Calculated properties

With DFT (LDA), we obtain for GeSiC2 [P-6m2] a calculated E_g of 1.36 eV.
Calculations on TiO2 [P6222] (shear strain of +3% between the [1-100] and [11-20] directions) with DFT (LDA) yield a calculated E_g of 3.36 eV. Measurements on unstrained TiO2 (phase not stated) find a band gap of 3.0 eV (bulk).